| compound | case | theory | d_P-Ge (new bond, final state) [angstrom] | d_H-Ge (new bond, final state) [angstrom] |
|---|---|---|---|---|
| clean germanium (001) surface with a 2×1 reconstruction | reaction PH2C(CH3)3(g) → PHC(CH3)3* + H* (dissociative adsorption) at the two atoms of one dimer (bare Ge and bare Ge), 2.56 nm² supercell | r2SCAN+rVV10 | 2.33 | 1.54 |